Within DFT-r2SCAN, tetragonal CaO12Si3V2Y2 in No. 142 is found to have a largest atomic moment of 2.18 μB, a magnetisation of 0.00 T and a lead of parallel spins over the best other order of -10 meV per magnetic atom.